Computed values

Calculations on a neutral Co interstitial (Co_{i}) in SrCo2Ga3 (Cmcm, no. 63) (24-atom simulation cell) with mBEEF yield an electronic density of states near the Fermi level (within about 0.4 eV) of 0.509 states/eV per atom, a spin polarization ratio near the Fermi energy of -13.94 %, a net magnetic moment of the simulation cell (spin only) of 7.897 μB and a largest local magnetic moment (spin contribution) of 1.703 μB.
With WC, we obtain for a neutral missing O atom (v_{O}) (next to 1 As) in stillwellite-type BaBAsO5 (24-atom host supercell, chemical potentials taken from the elemental phases) (remark: doubtful: it includes the strain energy of another functional's geometry) a defect formation energy of 1.59 eV.
With SevenNet-0 (machine-learned potential), we obtain for PbGeTeO6(11-20) (P312, no. 149) (7.7 Å thick layer) a surface energy per unit area of 0.79 J/m².
With r2SCAN+SOC, we obtain for Hf4AuZnN2(11-20) (P-6m2, no. 187) (4.8 Å thick layer) an electronic density of states near the Fermi level (within about 0.2 eV) of 0.621 states/eV per atom.